Simulation summary

1. BiAgLiNa (F-43m): r2SCAN energy of formation -0.4 eV per atom
2. CaCuPtSi2 (I-4m2): HSE06 volume 17 Å³ per atom
3. CdRbSbBr5Cl (P1): PET-OMat-S+D3(BJ) (machine-learned potential) volume 35 Å³ per atom
4. Zn3Cu2Nb (P4/mmm): PBEsol elastic constant C33 167.9 GPa, elastic constant C44 111.0 GPa, Drude plasma energy (mean over directions) 6.389 eV, Drude plasma energy (in the basal plane) 6.788 eV, Drude plasma energy (along c) 5.505 eV, resistivity times mean free path, ρλ (mean over directions) 9.210 10⁻¹⁶ Ω m²
5. Al2GaAs2Sb (Cm): evGW0@r²SCAN calculated smallest direct gap 1.982 eV
6. kullerudite (NiSe2): r2SCAN lowest optical phonon at the zone centre (negative if imaginary) 81.44 cm⁻¹
7. ordered Ga0.25Al0.75As0.25Sb0.75 (R3m): AM05 (remark: doubtful: the gap is so narrow that the bands may be inverted) hole mass (harmonic mean over directions) 0.108 m_e
8. Rb2Ra2S2O (Cm): HSE06 mean distance from O to its 6 nearest neighbours 3.017 Å, mean distance from S to its 6 nearest neighbours 3.242 Å
9. ordered KCuSe0.5Te0.5 (P-6m2): HSE06 energy of formation -0.8 eV per atom
10. AlNa2H5 (P4/mmm): r²SCANh volume 12 Å³ per atom
11. ordered CsSn0.5Ge0.5FBr2 (Pm): r²SCAN+SOC calculated band gap 3.0 eV
12. BiHgCsF6 (P312): AM05 calculated smallest direct gap 3.319 eV
13. Ga2Ir2Gd (I4/mmm), +1% [001] uniaxial strain: PBEsol volume 18 Å³ per atom
14. ordered HfSi0.5Ge0.5 (Pmn2_1): PET-OMat-S (machine-learned potential) transverse speed of sound in a polycrystal 2.645 km/s, elastic Debye temperature 335.5 K
15. ordered In0.75Ga0.25Bi (P-43m): BEEF-vdW volume 40 Å³ per atom
16. AlAgZr2 (I4/mmm): TM energy of formation -0.2 eV per atom
17. VInO4 (I4_1/a), lattice fixed to that of ScVO4: HSE06 calculated smallest direct gap 3.416 eV
18. Ta2Si3C4Ge (R3m), at 6 GPa: PET-OMat-S (machine-learned potential) (remark: without LO-TO splitting) top optical phonon 901 cm⁻¹
19. HgAgFrS2 (I-4m2): HSE06 calculated smallest direct gap 1.199 eV
20. Ca2In4S5O3 (Cm): r²SCAN+D3(BJ)-ATM mean electron mass 0.29 electron masses
21. ordered BeSn0.5Ge0.5PAs (C2): r2SCAN (remark: without LO-TO splitting) top optical phonon 566 cm⁻¹
22. HfZrCSe (P63mc): PET-MAD-S 1.6 (machine-learned potential) energy of formation -1.4 eV per atom
23. ZnPdBaAs2 (I-4m2): PBEsol+DMFT largest lasting moment of a d shell in the paramagnet 0.033 μB, largest instantaneous moment of a d shell 0.730 μB, mass enhancement of the quasiparticles 1.018
24. MgZnPt2Sr (I-4m2): r²SCAN+SOC energy of formation -0.8 eV per atom